Formula, Space group, System, Functional, Remark, me* [mₑ]
Mo2 Re1 S8 V1, Imm2, "+2.4% biaxial strain in the (010) plane, other dimensions held", r2SCAN+rVV10, doubtful: the gap is so narrow that the bands may be inverted, 0.77
F6 Pd1 Sr1, R3̄, -, TASK, doubtful, 3.77
N1 O2 Pb1 Ta1, P4mm, -, SCAN, doubtful, 0.58
PbCuF4, C2/m, -, r2SCAN meta-GGA, -, 2.06
CHF3, P63, at 3 GPa, HSE06+D3, -, 3.65
stannite Cu₂CdSiTe₄, -, +1.2% biaxial strain in the (110) plane, DFT (PBEsol), doubtful: the gap is so narrow that the bands may be inverted, 0.17
Cr1 Cs2 I6 Na1, P3̄m1, -, DFT (PBEsol), doubtful, 1.02
benzene I (C₆H₆), -, +0.75% biaxial strain in the (010) plane, r2SCAN+D3(BJ), -, 1.72
Au1 Cu1 O1, Cmcm, -, r2SCAN meta-GGA, doubtful: the gap is so narrow that the bands may be inverted, 0.67
Sb3Cl14Br, I4/m, on the lattice of P3Cl14Br, HSE06 hybrid DFT, -, 0.35
C4 Cl3 Co1 O4 Pb1, R3, -, rVV10, -, 1.97
C2N2O, Cmce, -, optB86b-vdW, -, 0.99